Computed values

formula  symmetry  system  theory  remark  formation energy [eV]
Ac₂SiBr₂  -  neutral vacant bromine site (Va_Br) in a sheet, 35-atom cell, chemical potentials of the pure elements  r2SCAN+D4  doubtful: it includes the strain energy of another functional's geometry  4.02
monoclinic In₆NPAs₄  C2, #5  neutral vacant arsenic site (Va_As) (site 2 of 4), 36-atom cell, chemical potentials of the pure elements  DFT-PBEsol  -  2.16
trigonal Pt₄S₂Se₅Te  P3m1, #156  neutral vacant selenium site (Va_Se) (site 2 of 5), 36-atom cell, chemical potentials of the pure elements  SevenNet-0 (machine-learned potential)  doubtful: it includes the strain energy of another functional's geometry  0.35
orthorhombic Ti₂NbCo₃  Imma, #74  neutral titanium antisite on the niobium site (Ti_Nb), 24-atom cell, chemical potentials of the pure elements  DFT-r2SCAN  -  -0.33
Pb8S4Se3Te  P-1  neutral Te-on-Pb antisite (site 1 of 4), 32-atom cell, from the pure elements  DFT-PBEsol  -  1.90
cubic Cs₂RbGaF₆  Fm3̄m, #225  neutral cesium antisite on the rubidium site (Cs_Rb), 40-atom cell, chemical potentials of the pure elements  BLYP  doubtful: it includes the strain energy of another functional's geometry  0.63
hexagonal Ca₂Cu₃Ga  P6₃/mmc, #194  neutral vacant gallium site (Va_Ga), 36-atom cell, chemical potentials of the pure elements  DFT-HSE06  doubtful: it includes the strain energy of another functional's geometry  2.13
tetragonal HfCoGe  P4/nmm, #129  neutral vacant cobalt site (Va_Co), 24-atom cell, chemical potentials of the pure elements  PET-OMat-S (machine-learned potential)  -  1.28